HSE06 on r2SCAN geometries gives Rh interstitial in a-TiO2 (EF − E_VBM = Eg/2) (remark: not checked against measurements; a learned potential made the glass) a thermodynamically stable charge state of 3 e.

r2SCAN+rVV10 predicts that the clean ZrN(100) surface after uptake of 9.5 Br atoms/nm² (A = 0.84 nm² per surface cell) has a q_Br from Bader charge analysis, averaged over added Br with 2 Zr in the first coordination shell of -0.54 e and a mean bonded Br-Zr interatomic distance, added Br attached to 2 Zr of 2.698 angstrom.

rev-vdW-DF2 with spin-orbit coupling predicts that a bilayer of α-In2Se3-type In2S3 (fourfold side up) on α-In2Se3-type In2S3 (fourfold side down) in AbBcA BaCcB stacking (under a vertical pressure of 4 GPa, sites lettered from the bottom, anions in capitals) (remark: not checked against measurements; a layer's own planes slip at some shifts, so it may keep its form only by symmetry) has an average electrostatic potential at the top-layer atoms relative to the bottom-layer atoms of 25.6 mV.

harmonic transition-state theory on RPBE//rev-vdW-DF2 predicts that the reaction iPr-amd* + HCOOH* → HiPr-amd* + HCOO* on Co(0001) (HiPr-amd: N,N'-diisopropylacetamidine, iPr-amd: N,N'-diisopropylacetamidinate) has a lg(kf/s⁻¹) at 200 °C, site-normalised, unit coverages of 5.5, a lg(kf/s⁻¹) at 300 °C, site-normalised, unit coverages of 6.6, a lg(kf/s⁻¹) at 400 °C, site-normalised, unit coverages of 7.4 and a log10(k_rev/s⁻¹) at 300 °C, per site at unit coverages of 7.9.

LAK with a full core hole on r2SCAN geometries predicts that an O atom (neighbours Ga at 1.88 Å (which has 5 O), Ga at 2.02 Å (6 O), In at 2.17 Å (6 O), In at 2.33 Å (6 O); 2.68 Å from the defect) at an O vacancy (charge +2; the missing O was bonded to 1 In and 2 Ga; nearest metals Ga at 2.1 Å, In at 2.1 Å, Ga at 2.2 Å, Ga at 2.6 Å and Ga at 3.4 Å) in a-InGaO (In:Ga = 1:2) (convolved with a 1 eV broadening function, energies calibrated on the observed peak of ZnO) (remark: such values missed their lab check; a learned potential made the glass; includes a lasting rearrangement of the glass) has an O K-edge onset energy (σ = 0.25 Mb) of 532.21 eV, a center of gravity of the O K-edge absorption from 528 to 548 eV of 538.76 eV, an O K-edge XANES peak energy (peak 1 of 4) of 534.9 eV, an O K-edge photoabsorption peak location (no. 2 of 4) of 539.6 eV, an O K-edge absorption peak energy (3rd of 4 peaks) of 541.7 eV and an E_peak (O K-edge XAS, peak 4 of 4) of 546.9 eV.

DFT (r2SCAN) predicts that Rh dissolved in molybdenum hemicarbide (space group Pbcn) (Δμi ≤ 0 and vacancy E_f ≥ 0 as the only bounds on the rich limits, no limits from other compounds) (remark: not checked against measurements) has an equilibrium activation energy for diffusion by the interstitial mechanism, relative to its most stable site (Mo-rich limit) of 4.96 eV and an equilibrium activation energy for diffusion by the interstitial mechanism, relative to its most stable site (C-rich limit) of 5.21 eV.

r2SCAN+rVV10 predicts that Ba-doped polar orthorhombic Hf0.5Zr0.5O2 (Pca2₁) with Ba on 3.12% of cation sites and charge-compensating vacancies on 1.56% of O sites (epitaxially strained to the (001) plane of the polar phase at +3% biaxial strain, in its own lowest-energy orientation, single Zr16Hf15BaO63 SQS) has an effective CN of Ba of 6.8, a mean Ba bond length of 2.618 angstrom, an effective CN of Hf of 6.3, a mean Hf bond length of 2.132 angstrom, an effective CN of Zr of 6.4 and a mean Zr bond length of 2.149 angstrom.

r2SCAN+rVV10 gives the reaction Sr-O + HF → Sr-F + H-O of one molecule with one Sr-O bond in amorphous SrTiO3 network (one representative site: d(Sr–O) = 2.66 Å, attacked Sr neighbors 6 O, leaving O neighbors 1 Ti + 3 Sr, ∠Sr–O–X = 96°, 98°, 107° from this bond) (remark: a learned potential made the glass) a computed electronic gap of the cell at k = 0 before the gas molecule enters of 3.28 eV.